formula	system	theory	remark	result
O vacancy holding two H in amorphous InGaZnO4 (cooled at 3 K/ps)	mean value over the sites	DD-PBE0 + transition-state theory with r²SCAN prefactors	a learned potential made the glass; not checked against measurements; in r2SCAN it would probably ionise first at some sites	log10 of the jump rate in Hz at 100 °C, lowest-barrier H hop between metal neighbours, charge state 0 3.1; log10 of the jump rate in Hz at 250 °C, lowest-barrier H hop between metal neighbours, charge state 0 6.0; log10 of the jump rate in Hz at 400 °C, lowest-barrier H hop between metal neighbours, charge state 0 7.6
interstitial H2 molecule in a-InGaZnO of composition In:Ga:Zn = 2:2:1	averaged over void-adjacent sites	r²SCAN + transition-state theory	a learned potential made the glass; not checked against measurements	log10 of the lowest-barrier reaction rate (per second) from H2 to metal-bound H and hydroxyl at 100 °C in charge state 0 3.8; log10 of the lowest-barrier reaction rate (per second) from H2 to metal-bound H and hydroxyl at 250 °C in charge state 0 6.2; log10 of the lowest-barrier reaction rate (per second) from H2 to metal-bound H and hydroxyl at 400 °C in charge state 0 7.5